Formula, Space group, measured, Method, Result
Ni3Zn2Ga, P4/mmm, -, GGA-PBE, calculated E_gap 0.00 eV
Bi2Te3-type In2Te3, -, In2Te3 (F-43m): formation enthalpy = -192 kJ/mol, r2SCAN+D4, ΔHf -0.37 eV/atom